Calculated properties

Calculations on Y-doped monoclinic ZrO$_{2}$ (P21/c) with Y on 6.25% of cation sites and charge-compensating vacancies on 1.56% of O sites (ε$_{xx}$ = ε$_{yy}$ = +3% referred to the polar phase's (111) plane, this phase's own lowest-energy orientation, one SQS realization, Zr$_{30}$Y$_{2}$O$_{63}$) with DFT-r2SCAN (remark: not checked against measurements) yield an orientationally averaged static dielectric constant, clamped cell of 21.3, a strain-clamped static relative permittivity normal to the film, long axis at about 55° and twofold axis at about 55° to the normal, which lies in the obtuse angle of 21.3, a tr(ε$_{∞}$)/3 of 4.87, a minimum principal static dielectric constant (clamped, constant strain) of 17.8, an intermediate principal clamped static permittivity ε^S of 22.3 and a largest principal static relative permittivity ε^S of 23.9.